Si-N cleavage reaction in the SiN_x wet etch by aqueous HF (model cluster Si(NH$_2$)$_3$-NH$_2$), no added explicit waters, c(etchant) = 1 mol dm⁻³, via an associative pathway | ωB97M-V/SMD//B3LYP-D4 (remark: this method missed its lab check) | electronic energy of the entrance-channel complex relative to the separated-reactant asymptote -52.5 kJ/mol | electronic energy of the first transition state (Si–F bond formation with hydrogen transfer) with respect to the isolated reactants -32.7 kJ/mol | E$_{elec}$ rel. to isolated reactants (INT, adduct) -116.5 kJ/mol | E$_{el}$(TS2, Si–N cleavage) − E$_{el}$(separated reactants) -90.8 kJ/mol | electronic energy of the product complex relative to the isolated reactants -104.1 kJ/mol
the aqueous cleavage of the B-O bond of B(OH)2-OSi(OH)3 (a cluster model of borosilicate glass) by acid hydrolysis with H3O⁺, 6 further explicit waters, etchant at 1 mol/L, associative path | ωB97M-V/SMD//B3LYP-D4 (remark: this method missed its lab check; probably too high, as the hydronium must stay beside the bond) | electronic energy of the entrance-channel complex relative to the separated-reactant asymptote -56.1 kJ/mol | electronic energy of the first saddle point (B–O bond formation) measured from the separated reactants -21.4 kJ/mol | relative electronic energy of the first intermediate (adduct, separated reactants = 0) -38.1 kJ/mol | relative electronic energy of TS2 (2 H transfers, separated reactants as zero) -17.6 kJ/mol | electronic energy of the adduct intermediate IM2 with respect to the separated reactants -19.1 kJ/mol | TS3 electronic energy referenced to the free reactants (B-O bond-breaking and H-transfer step) -12.6 kJ/mol
Ge-N cleavage by aqueous OH⁻ etchant on surface-oxidized Ge nitride (surface cluster model GeF$_3$-NHGe(OH)$_3$), explicit solvation by 3 further H2O, 1 mol dm⁻³ etchant, by an associative mechanism | ωB97M-V/SMD//B3LYP-D4 (remark: this method missed its lab check) | electronic energy of the entrance-channel complex relative to the separated-reactant asymptote -90.1 kJ/mol | relative electronic energy of the first intermediate (adduct, separated reactants = 0) -131.7 kJ/mol | relative electronic energy of TS2 (2 H transfers, separated reactants as zero) -121.4 kJ/mol | electronic energy of the adduct intermediate IM2 with respect to the separated reactants -202.7 kJ/mol | E$_{elec}$ of the Ge–O bond-forming transition state TS3 relative to the sum of the isolated reactant energies -174.0 kJ/mol | ΔE(IM3, adduct) relative to separated reactants -183.4 kJ/mol
oxidation of the Ge–Si bond in SiGe (modeled by the cluster Ge(SiH$_3$)$_3$-SiH$_3$) by H$_2$O$_2$ combined with HCl in aqueous solution, 3 extra explicit H2O, preassociated etchant at 1 mol/L, concerted oxidation | ωB97M-V/SMD//B3LYP-D4 (remark: this method missed its lab check) | electronic energy of the entrance-channel complex relative to the separated-reactant asymptote -20.5 kJ/mol | electronic energy of the transition state relative to the separated reactants (Ge-O forms, Si-O forms, Ge-Si breaks, O-O breaks and H transfer) 83.9 kJ/mol | electronic energy of the product complex relative to the isolated reactants -465.0 kJ/mol
aqueous cleavage of the Si-O bond of SiF-O at a corner of the cube Si8O12, whose other corners bear H (a cluster model of SiO2) by OH⁻, explicit solvation by 3 further H2O, 1 mol dm⁻³ etchant, by an associative mechanism | ωB97M-V/SMD//B3LYP-D4 (remark: this method missed its lab check) | electronic energy of the entrance-channel complex relative to the separated-reactant asymptote -23.4 kJ/mol | electronic energy of the first saddle point (Si–O bond formation) measured from the separated reactants -13.0 kJ/mol | E$_{elec}$ rel. to isolated reactants (INT, adduct) -115.2 kJ/mol | E$_{el}$(TS2, Si–O cleavage) − E$_{el}$(separated reactants) -73.0 kJ/mol | electronic energy of the product complex relative to the isolated reactants -103.3 kJ/mol
Ge-Ge cleavage by HF$_2$⁻(aq) in SiGe modeled as the Ge(SiH$_3$)$_2$(OH)-GeH$_3$ cluster, direct mechanism with no adduct intermediate, 3 additional explicit waters, etchant concentration 1 mol/L | ωB97M-V/SMD//B3LYP-D4 (remark: this method missed its lab check) | electronic energy of the entrance-channel complex relative to the separated-reactant asymptote -43.7 kJ/mol | electronic energy of the reaction intermediate (bond broken, new group bound to the centre) relative to the isolated reactants 53.1 kJ/mol | electronic energy of the hydrogen-transfer transition state (TS2) referenced to the infinitely separated reactants 70.6 kJ/mol
HF-induced Ge-H bond rupture in the GeH$_2$(SiH$_3$)-H cluster of SiGe, with H$_3$O⁺, in water, with 3 extra waters treated explicitly, 1 mol L⁻¹ preassembled etchant, direct pathway involving no adduct | ωB97M-V/SMD//B3LYP-D4 (remark: this method missed its lab check) | electronic energy of the entrance-channel complex relative to the separated-reactant asymptote -18.6 kJ/mol | electronic energy of the transition state relative to the separated reactants, Ge-F forms, Ge-H breaks and 3 H transfers 88.4 kJ/mol | electronic energy of the product complex relative to the isolated reactants -22.5 kJ/mol
splitting of Si(CH$_3$)$_2$(OH)–OSi(OH)$_3$ (a cluster mimicking low-k organosilica) at the Si–O bond by HF$_2$⁻ under aqueous conditions, explicit solvation by 3 further H2O, 1 mol dm⁻³ etchant, by an associative mechanism | ωB97M-V/SMD//B3LYP-D4 (remark: this method missed its lab check) | electronic energy of the entrance-channel complex relative to the separated-reactant asymptote -73.0 kJ/mol | electronic energy of the first saddle point (Si–F bond formation) measured from the separated reactants -12.3 kJ/mol | E$_{elec}$ rel. to isolated reactants (INT, adduct) -22.0 kJ/mol | electronic energy of the product complex relative to the isolated reactants -69.0 kJ/mol